First-principles data

Formula	Symmetry	System	Method	Remark	Result
BaDy2PdO5	P4/mbm	at 600 K	r2SCAN	-	frequency below which heat is carried (50%) 63 cm-1; frequency below which heat is carried (90%) 379 cm-1
Na2SiO2(OH)2·4H2O	P-1	holes	HSE06+SOC	The holes are so heavy that they may hop rather than move in bands, which the calculation assumes	Seebeck coefficient at 300 K (doping 1e+18 per cm³) 780 μV/K; Seebeck coefficient at 300 K (doping 1e+19 per cm³) 581 μV/K; Seebeck coefficient at 300 K (doping 1e+20 per cm³) 383 μV/K; Seebeck coefficient at 300 K (doping 1e+21 per cm³) 182 μV/K
AlSbO4 (aluminium antimonate)	I4_1md	-	HSE06	-	electronic permittivity 3.57; refractive index 1.89; birefringence 0.062; reflectance below the gap 0.095; electronic polarisability 6.75 Å³ per formula unit
C2H2O4Pb (lead(II) formate)	P2_12_12_1	-	r²SCAN and r²SCAN+rVV10	-	electronic permittivity 3.37; ionic permittivity 11.5; refractive index 1.84; birefringence 0.064; reflectance below the gap 0.087; electronic polarisability 10.8 Å³ per formula unit
Sr2ZnZrS5	Cmc21	holes	r²SCAN+SOC	The undoped crystal's own electrons and holes change the coefficient by 10 μV/K or more up to 10¹⁸ per cm³ at 900 K, and the second set's often at heavier doping and lower temperature too. Those values hang on the gap, and on giving electrons and holes the same relaxation time. r2SCAN usually makes a gap too narrow. HSE06 gives these bands a gap of 1.73 eV	Seebeck coefficient at 900 K (doping 1e+18 per cm³) 668 μV/K; Seebeck coefficient at 900 K (doping 1e+19 per cm³) 507 μV/K; Seebeck coefficient at 900 K (doping 1e+20 per cm³) 313 μV/K; Seebeck coefficient at 900 K (doping 1e+21 per cm³) 140 μV/K
Ba4GeP4	P-43n	at 600 K	r²SCAN+rVV10	-	frequency below which heat is carried in 100 nm grains (50%) 30 cm-1; frequency below which heat is carried in 100 nm grains (90%) 52 cm-1
B4C (tetraboron carbide)	Cm	-	r2SCAN	-	rms displacement along one axis (B, 0 K) 5.0 pm; rms displacement along one axis (B, 300 K) 5.6 pm; rms displacement along one axis (C, 0 K) 4.6 pm; rms displacement along one axis (C, 300 K) 5.3 pm
Sc2Se3 (scandium sesquiselenide)	C2/m	n-type carriers	r²SCAN+SOC	The undoped crystal's own electrons and holes change the coefficient by 10 μV/K or more up to 10¹⁸ per cm³ at 900 K, and the second set's often at heavier doping and lower temperature too. Those values hang on the gap, and on giving electrons and holes the same relaxation time. r2SCAN usually makes a gap too narrow. HSE06 gives these bands a gap of 1.24 eV	Seebeck coefficient at 300 K (doping 1e+18 per cm³) -508 μV/K; Seebeck coefficient at 300 K (doping 1e+19 per cm³) -315 μV/K; Seebeck coefficient at 300 K (doping 1e+20 per cm³) -144 μV/K; Seebeck coefficient at 300 K (doping 1e+21 per cm³) -33 μV/K
CdGa4P4S	R3m	at 300 K	r2SCAN	-	median free path (heat carriers) 140 nm; median speed (heat carriers) 2.6 km/s; median lifetime (heat carriers) 57 ps
CaPtSb	Pnma	-	r2SCAN	-	mean phonon frequency (Ca) 171 cm-1; mean phonon frequency (Pt) 83 cm-1; mean phonon frequency (Sb) 133 cm-1
Sr3Al2P4	C2/c	-	r²SCAN+SOC	-	undoped Seebeck coefficient (best conducting, 900 K) 472 μV/K; undoped Seebeck coefficient (second, 900 K) -296 μV/K; undoped Seebeck coefficient (third, 900 K) -366 μV/K
Sr2PdSn2O8	C2/m	-	HSE06	-	electronic permittivity 3.93; refractive index 1.98; birefringence 0.307; reflectance below the gap 0.108; electronic polarisability 22.2 Å³ per formula unit
CaO3	Aea2	at 300 K	r2SCAN	-	frequency below which heat is carried in 100 nm grains (50%) 88 cm-1; frequency below which heat is carried in 100 nm grains (90%) 250 cm-1
LiMnO4 (lithium permanganate)	Cmcm	at 300 K	r2SCAN	-	frequency below which heat is carried in 100 nm grains (50%) 74 cm-1; frequency below which heat is carried in 100 nm grains (90%) 146 cm-1
Tl2SrO4	Pnma	at 300 K	r2SCAN	-	cubic forces at classical thermal displacements percent of harmonic 19; four phonon percent of heat carrying phonons scattering 8; tunnelling percent of conductivity 18
NaAlGe	P4/nmm	-	HSE06+SOC	-	undoped Seebeck coefficient (300 K) 31 μV/K; undoped Seebeck coefficient (600 K) 49 μV/K; undoped Seebeck coefficient (900 K) 53 μV/K
Sr2MnHfS5	Cmc2_1	-	r²SCAN and PBEsol+U	-	largest longitudinal e 0.98 C/m²; largest longitudinal d 23.6 pC/N; largest shear d 20.3 pC/N; size of hydrostatic d 18.0 pC/N; largest longitudinal g 134 mV m/N; largest thickness coupling k2 11.3 %
Ca4Sb2Te	I-42d	electrons	r²SCAN+SOC	The undoped crystal's own electrons and holes change the coefficient by 10 μV/K or more up to 10¹⁸ per cm³ at 900 K, and the second set's often at heavier doping and lower temperature too. Those values hang on the gap, and on giving electrons and holes the same relaxation time. r2SCAN usually makes a gap too narrow. HSE06 gives these bands a gap of 1.66 eV	Seebeck coefficient at 600 K (doping 1e+18 per cm³) -771 μV/K; Seebeck coefficient at 600 K (doping 1e+19 per cm³) -573 μV/K; Seebeck coefficient at 600 K (doping 1e+20 per cm³) -376 μV/K; Seebeck coefficient at 600 K (doping 1e+21 per cm³) -187 μV/K
Sr2CaAs2	Ibam	-	HSE06+SOC	-	undoped conductivity over relaxation time (900 K) 0.00021 ×10¹⁸ per Ω m s
Ag2Mn(BO3)2	R-3	at 600 K	r²SCAN+U	-	lattice thermal conductivity within one 100 nm grain (a) 2.0 W/(m K); lattice thermal conductivity within one 100 nm grain (b) 2.0 W/(m K); lattice thermal conductivity within one 100 nm grain (c) 0.82 W/(m K)
SrLa2HfO6	R3	at 600 K	r2SCAN	-	lattice thermal conductivity within one 100 nm grain (a) 2.1 W/(m K); lattice thermal conductivity within one 100 nm grain (b) 2.1 W/(m K); lattice thermal conductivity within one 100 nm grain (c) 1.5 W/(m K)
Sn3TeS8	R-3m	-	r²SCAN+SOC	The undoped crystal's own electrons and holes change the coefficient by 10 μV/K or more up to 10¹⁹ per cm³ at 600 K and up to 10¹⁹ at 900 K, and the second set's often at heavier doping and lower temperature too. Those values, of which some even have their sign reversed, hang on the gap, and on giving electrons and holes the same relaxation time. r2SCAN usually makes a gap too narrow. HSE06 gives these bands a gap of 0.96 eV	undoped Seebeck coefficient (a, 300 K) -183 μV/K; undoped Seebeck coefficient (a, 600 K) -101 μV/K; undoped Seebeck coefficient (a, 900 K) -78 μV/K; undoped Seebeck coefficient (c, 300 K) -642 μV/K; undoped Seebeck coefficient (c, 600 K) -347 μV/K; undoped Seebeck coefficient (c, 900 K) -254 μV/K
Er2Be2GeO7	P-42_1m	at 300 K	r2SCAN	-	frequency below which heat is carried in 100 nm grains (50%) 64 cm-1; frequency below which heat is carried in 100 nm grains (90%) 325 cm-1
La5AgSe8	I-4	-	r2SCAN	-	powder d 7.24 pm/V; largest d with pump and harmonic polarised alike 9.90 pm/V; Miller ratio 0.017 pm/V